formula & system & functional & remark & result \\
\hline
bare Cu(100) & ordered monolayer of the alcohol C12H26O (R-OH → RO* + ½ H2, R = dodecyl), 5.26 molecules per nm², 2 per cell & BEEF-vdW on rev-vdW-DF2 geometries & not checked against measurements & reaction energy per molecule (from the uncoated surface and the gas, negative if favourable) -0.75 eV; work function of the uncoated surface 4.74 eV \\
Mo(110) (clean surface) & ordered monolayer of the amine C6H7N (R-NH2 → RNH2*, R = phenyl), molecules packed at 3.58 per nm², 1 to a cell & rev-vdW-DF2 & not checked against measurements; a ring has leant over, and binds through its carbons & reaction energy per molecule (from the uncoated surface and the gas, negative if favourable) -1.52 eV; reaction energy per area (from the uncoated surface and the gas, negative if favourable) -5.4 eV/nm² \\
Al(111) (clean surface) & ordered monolayer of the carboxylic acid C12H24O3 (R-COOH → RCOO* + ½ H2, R = 11-hydroxyundecyl), molecules packed at 4.84 per nm², 1 to a cell & optB88-vdW on rev-vdW-DF2 geometries & not checked against measurements; a thicker slab binds a little more weakly & reaction energy per molecule (from the uncoated surface and the gas, negative if favourable) -3.22 eV \\
uncoated rutile-phase TiO2(110) & ordered monolayer of the thiol C12H10S (R-SH → RS* + H*, R = biphenyl-4-yl, H* on a surface anion), molecules packed at 5.23 per nm², 2 to a cell & BEEF-vdW on rev-vdW-DF2 geometries & not checked against measurements; sensitive to the slab's thickness; not every molecule is bonded to the surface; protons moved, so the layer isn't quite the equation's product & reaction energy per molecule (from the uncoated surface and the gas, negative if favourable) -0.41 eV \\
bare α-Al2O3(1-102) & ordered monolayer of the carboxylic acid C11H5F17O2 (R-COOH → RCOO* + H*, R = 1H,1H,2H,2H-perfluorodecyl, H* on a surface anion), 2.74 molecules per nm², 2 per cell & rev-vdW-DF2 & not checked against measurements & reaction energy per molecule (from the uncoated surface and the gas, negative if favourable) -3.63 eV; reaction energy per area (from the uncoated surface and the gas, negative if favourable) -10.0 eV/nm² \\
Au(111) (clean surface) & ordered monolayer of the alkyne C8H6 (R-C≡CH → RCC* + ½ H2, R = phenyl), molecules packed at 3.43 per nm², 1 to a cell & rev-vdW-DF2 & not checked against measurements; without the herringbone reconstruction & reaction energy per molecule (from the uncoated surface and the gas, negative if favourable) -0.21 eV; reaction energy per area (from the uncoated surface and the gas, negative if favourable) -0.7 eV/nm²; work function of the uncoated surface 5.47 eV \\
Rh(111) (clean surface) & ordered monolayer of the thiol C11H24OS (R-SH → RS* + ½ H2, R = 11-hydroxyundecyl), molecules packed at 5.36 per nm², 1 to a cell & r2SCAN+rVV10 on rev-vdW-DF2 geometries & not checked against measurements & reaction energy per molecule (from the uncoated surface and the gas, negative if favourable) -2.90 eV; work function of the uncoated surface 5.25 eV \\
clean β-Ga2O3(010) & ordered monolayer of the amine C18H39N (R-NH2 → RNH2*, R = octadecyl), molecules packed at 1.46 per nm², 1 to a cell & optB88-vdW on rev-vdW-DF2 geometries & not checked against measurements; the uncoated surface has a lower, rebuilt form & reaction energy per molecule (from the uncoated surface and the gas, negative if favourable) -4.00 eV \\
Ir(111) (clean surface) & ordered monolayer of the sulfonic acid C8H18O3S (R-SO3H → RSO3* + ½ H2, R = octyl), molecules packed at 4.49 per nm², 2 to a cell & rev-vdW-DF2 & not checked against measurements; a thicker slab probably binds a little more strongly & reaction energy per molecule (from the uncoated surface and the gas, negative if favourable) -1.52 eV; reaction energy per area (from the uncoated surface and the gas, negative if favourable) -6.8 eV/nm² \\
Ru(10-10) (clean surface) & ordered monolayer of the phosphonic acid C4H11O3P (R-PO(OH)2 → RPO3H* + ½ H2, R = butyl), molecules packed at 4.36 per nm², 1 to a cell & rev-vdW-DF2 & not checked against measurements & reaction energy per molecule (from the uncoated surface and the gas, negative if favourable) -2.65 eV; reaction energy per area (from the uncoated surface and the gas, negative if favourable) -11.5 eV/nm²; work function of the uncoated surface 5.10 eV \\
bare RuO2(110) & ordered monolayer of the carboxylic acid C13H26O2 (R-COOH → RCOO* + H*, R = dodecyl, H* on a surface anion), 5.1 molecules per nm², 2 per cell & rev-vdW-DF2 & not checked against measurements; r2SCAN+rVV10's magnetism here may be an artefact; not every molecule is bonded to the surface; protons moved, so the layer isn't quite the equation's product; without spin, though the layer may be magnetic & reaction energy per molecule (from the uncoated surface and the gas, negative if favourable) -2.74 eV; reaction energy per area (from the uncoated surface and the gas, negative if favourable) -14.0 eV/nm² \\
diamond(111):H at full coverage (one H per topmost C atom) & ordered monolayer of the alkyne C14H26 (C-H* + R-C≡CH → C-CH=CHR*, R = dodecyl), molecules packed at 5.21 per nm², 2 to a cell & r2SCAN+rVV10 on rev-vdW-DF2 geometries & not checked against measurements & reaction energy per molecule (from the uncoated surface and the gas, negative if favourable) -2.25 eV \\
bare tetragonal SrTiO3(001), SrO-ended & ordered monolayer of the thiol C6H6S (R-SH → RS* + H*, R = phenyl, H* on a surface anion), molecules packed at 3.3 per nm², 1 to a cell & BEEF-vdW on rev-vdW-DF2 geometries & not checked against measurements & reaction energy per molecule (from the uncoated surface and the gas, negative if favourable) -1.49 eV \\
clean RuAl(110) surface & ordered monolayer of the thiol C12H23F3S (R-SH → RS* + ½ H2, R = 12,12,12-trifluorododecyl), molecules packed at 3.99 per nm², 1 to a cell & rev-vdW-DF2 & not checked against measurements; r2SCAN+rVV10's magnetism here may be an artefact & reaction energy per molecule (from the uncoated surface and the gas, negative if favourable) -3.20 eV; reaction energy per area (from the uncoated surface and the gas, negative if favourable) -12.8 eV/nm²; work function of the uncoated surface 4.97 eV \\
clean monoclinic ZrO2(001) & ordered monolayer of the phosphonic acid C18H39O3P (R-PO(OH)2 → RPO3H* + H*, R = octadecyl, H* on a surface anion), molecules packed at 3.73 per nm², 1 to a cell & optB88-vdW on rev-vdW-DF2 geometries & not checked against measurements; the surface may rebuild to a lower form; includes a rearrangement of the surface & reaction energy per molecule (from the uncoated surface and the gas, negative if favourable) -5.43 eV \\
bare Pt(111) & ordered monolayer of the sulfonic acid C8H18O3S (R-SO3H → RSO3* + ½ H2, R = octyl), 3.75 molecules per nm², 1 per cell & r2SCAN+rVV10 on rev-vdW-DF2 geometries & not checked against measurements & reaction energy per molecule (from the uncoated surface and the gas, negative if favourable) -1.24 eV; work function of the uncoated surface 5.84 eV \\
bare WC(0001), ending in W & ordered monolayer of the amine C10H6F17N (R-NH2 → RNH2*, R = 1H,1H,2H,2H-perfluorodecyl), molecules packed at 2.28 per nm², 1 to a cell & rev-vdW-DF2 & not checked against measurements & reaction energy per molecule (from the uncoated surface and the gas, negative if favourable) -1.96 eV; reaction energy per area (from the uncoated surface and the gas, negative if favourable) -4.5 eV/nm²; work function of the uncoated surface 5.10 eV \\
bare Ag(111) & ordered monolayer of the thiol C12H23F3S (R-SH → RS* + ½ H2, R = 12,12,12-trifluorododecyl), 3.47 molecules per nm², 1 per cell & BEEF-vdW on rev-vdW-DF2 geometries & not checked against measurements; without the metal adatoms that real thiolates bind & reaction energy per molecule (from the uncoated surface and the gas, negative if favourable) -1.21 eV \\
clean monoclinic HfO2(001) & ordered monolayer of the carboxylic acid C13H10O2 (R-COOH → RCOO* + H*, R = biphenyl-4-yl, H* on a surface anion), molecules packed at 2.53 per nm², 2 to a cell & r2SCAN+rVV10 on rev-vdW-DF2 geometries & not checked against measurements; the surface may rebuild to a lower form; includes a rearrangement of the surface & reaction energy per molecule (from the uncoated surface and the gas, negative if favourable) -3.50 eV \\
bare Nb(110) & ordered monolayer of the carboxylic acid C9H18O2 (R-COOH → RCOO* + ½ H2, R = octyl), 4.34 molecules per nm², 1 per cell & optB88-vdW on rev-vdW-DF2 geometries & not checked against measurements; a carboxylate has bent over, and binds through its carbon too & reaction energy per molecule (from the uncoated surface and the gas, negative if favourable) -4.04 eV \\
clean ZrN(100) surface & ordered monolayer of the thiol C12H26S (R-SH → RS* + ½ H2, R = dodecyl), molecules packed at 4.77 per nm², 1 to a cell & BEEF-vdW on rev-vdW-DF2 geometries & not checked against measurements & reaction energy per molecule (from the uncoated surface and the gas, negative if favourable) -2.42 eV; work function of the uncoated surface 2.72 eV \\
clean wurtzite ZnO(10-10) slab & ordered monolayer of the carboxylic acid C11H5F17O2 (R-COOH → RCOO* + H*, R = 1H,1H,2H,2H-perfluorodecyl, H* on a surface anion), molecules packed at 2.39 per nm², 2 to a cell & rev-vdW-DF2 & not checked against measurements & reaction energy per molecule (from the uncoated surface and the gas, negative if favourable) -3.01 eV; reaction energy per area (from the uncoated surface and the gas, negative if favourable) -7.2 eV/nm² \\
bare θ-TaN(0001), ending in Ta & ordered monolayer of the carboxylic acid C19H38O2 (R-COOH → RCOO* + ½ H2, R = octadecyl), 4.48 molecules per nm², 1 per cell & BEEF-vdW on rev-vdW-DF2 geometries & not checked against measurements; the uncoated surface has a lower, rebuilt form; a carboxylate has bent over, and binds through its carbon too & reaction energy per molecule (from the uncoated surface and the gas, negative if favourable) -3.61 eV \\
clean GaN(10-10) surface & ordered monolayer of the phosphonic acid C4H11O3P (R-PO(OH)2 → RPO3H* + H*, R = butyl, H* on a surface anion), molecules packed at 4.06 per nm², 2 to a cell & r2SCAN+rVV10 on rev-vdW-DF2 geometries & not checked against measurements; protons moved, so the layer isn't quite the equation's product & reaction energy per molecule (from the uncoated surface and the gas, negative if favourable) -4.89 eV \\
bare CoSi2(111), ending in a Si-Co-Si trilayer & ordered monolayer of the phosphonic acid C12H27O3P (R-PO(OH)2 → RPO3H* + ½ H2, R = dodecyl), molecules packed at 3.28 per nm², 2 to a cell & optB88-vdW on rev-vdW-DF2 geometries & not checked against measurements & reaction energy per molecule (from the uncoated surface and the gas, negative if favourable) -3.30 eV \\
bare TiC(100) & ordered monolayer of the amine C8H19N (R-NH2 → RNH2*, R = octyl), 5.36 molecules per nm², 1 per cell & rev-vdW-DF2 & not checked against measurements & reaction energy per molecule (from the uncoated surface and the gas, negative if favourable) -1.37 eV; reaction energy per area (from the uncoated surface and the gas, negative if favourable) -7.3 eV/nm²; work function of the uncoated surface 4.69 eV \\
clean NiAl(110) surface & ordered monolayer of the alkyne C8H6 (R-C≡CH → RCC* + ½ H2, R = phenyl), molecules packed at 4.33 per nm², 2 to a cell & r2SCAN+rVV10 on rev-vdW-DF2 geometries & not checked against measurements & reaction energy per molecule (from the uncoated surface and the gas, negative if favourable) -1.71 eV; work function of the uncoated surface 4.87 eV \\
bare rutile SnO2(110) & ordered monolayer of the amine C18H39N (R-NH2 → RNH2*, R = octadecyl), 3.11 molecules per nm², 2 per cell & r2SCAN+rVV10 on rev-vdW-DF2 geometries & not checked against measurements; sensitive to the slab's thickness & reaction energy per molecule (from the uncoated surface and the gas, negative if favourable) -3.43 eV \\
clean AlN(10-10) surface & ordered monolayer of the phosphonic acid C11H26NO3P (R-PO(OH)2 → RPO3H* + H*, R = 11-aminoundecyl, H* on a surface anion), molecules packed at 4.32 per nm², 2 to a cell & r2SCAN+rVV10 on rev-vdW-DF2 geometries & not checked against measurements; protons moved, so the layer isn't quite the equation's product; the molecules pull a cation off the surface, and may etch it & reaction energy per molecule (from the uncoated surface and the gas, negative if favourable) -6.93 eV \\
4H-polytype SiC(0001) with every topmost Si atom bearing one OH & ordered monolayer of the silanetriol C4H12O3Si (O-H* + R-Si(OH)3 → O-Si(OH)2R* + H2O, R = butyl), molecules packed at 4.07 per nm², 1 to a cell & r2SCAN+rVV10 on rev-vdW-DF2 geometries & not checked against measurements; on the hexagonally stacked one of this polytype's two terraces; the silanes aren't cross-linked & reaction energy per molecule (from the uncoated surface and the gas, negative if favourable) -0.72 eV \\
Co(0001) (clean surface) & ordered monolayer of the carboxylic acid C13H23F3O2 (R-COOH → RCOO* + ½ H2, R = 12,12,12-trifluorododecyl), molecules packed at 3.17 per nm², 1 to a cell & r2SCAN+rVV10 on rev-vdW-DF2 geometries & not checked against measurements & reaction energy per molecule (from the uncoated surface and the gas, negative if favourable) -2.00 eV; work function of the uncoated surface 5.11 eV \\
bare TiN(100) & ordered monolayer of the alcohol C8H18O (R-OH → RO* + ½ H2, R = octyl), 3.74 molecules per nm², 1 per cell & r2SCAN+rVV10 on rev-vdW-DF2 geometries & not checked against measurements & reaction energy per molecule (from the uncoated surface and the gas, negative if favourable) -2.10 eV; work function of the uncoated surface 2.79 eV \\